Calculations on PtCuAl₃ (space group P-3m1) with r²SCAN yield a V/N of 15.5 A^3/atom. Calculations on Pb₃ZrTi₂O₉ (space group P4mm) with LDA yield an average electron effective mass of 0.95 m_0. With PBE, we obtain for RbAuC₂N₂ (space group R-3) ((0001) in-plane biaxial strain of +0.8%) an out-of-plane strain normal to (0001) of -0.571 %. Calculations on ScGaO₃ (space group R3c) with r²SCAN (remark: doubtful: it includes the strain energy of another functional's geometry) yield a formation energy per atom of -2.94 eV per atom. Calculations on SnSi₃C₂Ge₂ (space group Pmm2) ([010] axis strained uniaxially by -0.75%) with PBEsol yield a longest Ge bond length in the first coordination shell of 2.435 Å and an avg. transverse strain εT of 0.238 %. With MACE-MPA-0 (machine-learned potential), we obtain for lithium bismuthide (Li₃Bi) (space group P6₃/mmc) a V/N of 20.9 A^3/atom. With PBE, we obtain for HgSnSTe (space group R3m) a density of states within about 0.2 eV of the Fermi energy of 0.412 states/eV per atom and a Fermi velocity averaged over the Fermi surface of 6.356 10⁵ m/s. Calculations on K₃TaBi₂O₉ (space group P4/mmm) (with the lattice vectors of K₃TaNb₂O₉) with r²SCAN yield a calculated VBM–CBM gap of 0.00 eV. Measurements on Ge (Fd-3m) find a Knoop hardness of 800 kgf/mm² (diamond, 298 K), a longitudinal speed of sound of 5400 m/s (low frequency), a transverse speed of sound of 3.1 km/s (293 K) and a Debye temperature of 362 K (below 4 K). Calculations on diamond-cubic germanium with PBE yield a Vickers hardness predicted by an empirical model of 6.676 GPa, a vL (polycrystal) of 4.864 km/s, an aggregate shear-wave velocity VS of 2.964 km/s and an elastic-constant Debye temperature TD of 338.1 K. Calculations on rock-salt TiN (space group Fm-3m) with PBE (remark: without LO-TO splitting) yield a top zone-centre optical mode of 507 cm-1. Experimentally, VMn2Al (L21, Fm-3m) has an ordered moment of 1.5 μB (for Mn, 298 K, neutron powder diffraction). Calculations on VMn₂Al (space group Pm-3m) with LDA (remark: doubtful) yield a density of states within about 0.4 eV of the Fermi energy of 0.835 states/eV per atom and a largest atomic spin magnetic moment of 1.193 μ_B. With PBEsol, we obtain for Si2CGe (space group I-42d) (+0.75% biaxial strain in the (100) plane) a c lattice constant of 9.691 Å, a mass density of 3.882 g cm⁻³, an avg. NN distance rNN of 2.053 Å, a shortest Ge–neighbor distance in the first coordination shell of 2.370 Å, a longest Ge bond length in the first coordination shell of 2.372 Å and an out-of-plane strain normal to (100) of -0.568 %.